Computed values

[DFT-r2SCAN] CeAu₄Zn₂(2 1 1) (space group #139), Au termination above Zn: surface formation energy = 1.0 J/m2
[r2SCAN with HSE06 band edges] ZnAlON (space group #26), Li-for-Zn substitution (remark: further charges may be stable): zero-phonon line for electron capture in charge state 0 = 2.17 eV, Franck–Condon relaxation energy on electron trapping by the 0 charge state = 0.85 eV, mean phonon energy E_ph for capture of an electron by the 0 charge state = 67 meV, lower bound on the HR factor for electron capture at charge 0 = 12.7, classical barrier for nonradiative electron capture in the 0 charge state = 0.51 eV, photoluminescence peak energy for radiative recombination of a conduction-band electron with the defect in charge state 0 = 1.32 eV
[r2SCAN+rVV10] ordered Cd₀.₆Zn₀.₄Te₀.₂Se₀.₈(1 0 0) (space group #44), Cd₃Zn₂TeSe₄ termination above Cd₃Zn₂TeSe₄, from the bulk band edges: ionization potential (IP) = 5.4 eV
[DFT-r2SCAN] BaSn₃O₄(213̄0) (space group #190), Sn (out of Sn₂O₂) termination above Sn, 2 O, Sn (out of BaSnO), 2 O, 2 Sn (out of Sn₂O₂), Sn and BaO, from the bulk band edges: ionization potential (IP) = 5.1 eV